First-principles data

formula; space group; case; method; remark; result
Sr2CuZn; R3m; -; DFT (PBEsol); -; "density of states within about 0.2 eV of the Fermi level 0.664 states/eV per atom; mean Fermi velocity 4.971 10⁵ m/s; shear modulus (Hill average) 9.50 GPa; Young's modulus (Hill average) 25.02 GPa; elastic constant C11 48.39 GPa; elastic constant C12 23.91 GPa"
tetragonal ordered Sn0.375Si0.625; I-42m, no. 121; -; DFT (PBEsol); without LO-TO splitting; highest zone-center phonon frequency 450 cm⁻¹
tetragonal HfTiN2S; I4mm, no. 107; biaxially strained by -0.5% in the (001) plane; r2SCAN meta-GGA; without LO-TO splitting; highest zone-center phonon frequency 684 cm⁻¹
rhombohedral Sn4SSeTe2; R-3m, no. 166; -; HSE06 hybrid DFT; -; volume 28.8 Å³ per atom
tetragonal InGa2AlP4; I-4, no. 82; -; PET-OMat-S (machine-learned potential); -; volume 22.1 Å³ per atom
tetragonal YPdRhGe2; I-4m2, no. 119; -; LAK; -; density of states within about 0.2 eV of the Fermi level 0.628 states/eV per atom
orthorhombic ordered CdSe0.75S0.25; Amm2, no. 38; -; DFT (PBEsol); -; "highest zone-centre vibration of the computed cell 267.8 cm⁻¹; energy of mixing from CdS and CdSe in the P42/mnm structure 4.398 meV/atom"
tetragonal Ag2CuTaTe4; P-42m, no. 111; -; r2SCAN+D3(BJ)-ATM; without LO-TO splitting; highest zone-center phonon frequency 210 cm⁻¹